formula & space group & case & method & result & experiment \\
\hline
ThCr2Si2-type Ni2LaAs2 & - & - & DFT-r2SCAN & ρ_calc 7.79 g/cc; decomposition energy (negative if stable) 41 meV per atom; atomisation energy per atom 4.68 eV/atom; electronic density of states at the Fermi level N(E_F) 0.49 per eV per atom & - \\
Zr5CN4 & R-3m & - & DFT-r2SCAN & ρ_calc 7.09 g/cc; decomposition energy (negative if stable) 16 meV per atom; atomisation energy per atom 7.29 eV/atom; electronic density of states at the Fermi level N(E_F) 0.29 per eV per atom & - \\
tetragonal KHF2 & - & - & r²SCAN+rVV10 & ρ_calc 2.52 g/cc; decomposition energy (negative if stable) -48 meV per atom; atomisation energy per atom 3.71 eV/atom & density = 2.37 g/cm³ (α, relative density) \\
CdZn4Te4S & Imm2 & - & r²SCAN+rVV10 & ρ_calc 5.56 g/cc; decomposition energy (negative if stable) 28 meV per atom; atomisation energy per atom 2.71 eV/atom & - \\
CrNbSc2C3 & C2/m & - & DFT-r2SCAN & ρ_calc 4.89 g/cc; decomposition energy (negative if stable) 100 meV per atom; atomisation energy per atom 6.34 eV/atom; electronic density of states at the Fermi level N(E_F) 0.41 per eV per atom & - \\
AlSc3O & Pm-3m & - & r²SCAN+rVV10 & ρ_calc 3.56 g/cc; decomposition energy (negative if stable) -44 meV per atom; atomisation energy per atom 5.44 eV/atom; electronic density of states at the Fermi level N(E_F) 0.63 per eV per atom & - \\
BaCuTeF & P21/m & no spin & r²SCAN+rVV10 & ρ_calc 6.38 g/cc; atomisation energy per atom 4.58 eV/atom & - \\
CaSr2O3 & Fddd & - & DFT-r2SCAN & ρ_calc 4.55 g/cc; decomposition energy (negative if stable) 26 meV per atom; atomisation energy per atom 5.39 eV/atom & - \\
CuAu-ordered In0.5Ga0.5Sb & - & - & r²SCAN+rVV10 & ρ_calc 5.64 g/cc; decomposition energy (negative if stable) 17 meV per atom; atomisation energy per atom 3.00 eV/atom & - \\
TaAlB4 & P6/mmm & - & DFT-r2SCAN & ρ_calc 7.89 g/cc; decomposition energy (negative if stable) 46 meV per atom; atomisation energy per atom 6.43 eV/atom; electronic density of states at the Fermi level N(E_F) 0.12 per eV per atom & - \\
CuSr2F6 & Cmce & - & r²SCAN+rVV10 & ρ_calc 4.96 g/cc; decomposition energy (negative if stable) 25 meV per atom; atomisation energy per atom 4.94 eV/atom & CuSr2F6 (P-4b2): density = 4.36 g/cm³ (X-ray density, X-ray powder diffraction) \\
Ga2Mg2Se3S2 & P-3m1 & - & DFT-r2SCAN & ρ_calc 4.01 g/cc; decomposition energy (negative if stable) 5 meV per atom; atomisation energy per atom 3.64 eV/atom & - \\